Simulation summary

TlLaNa2I6 (R3, No. 146), at 3 GPa; DFT (PBEsol) (remark: without LO-TO splitting); top optical phonon 190 cm⁻¹
MoNbHfN3 (P312, No. 149); DFT (PBEsol) (remark: without LO-TO splitting); top optical phonon 597 cm⁻¹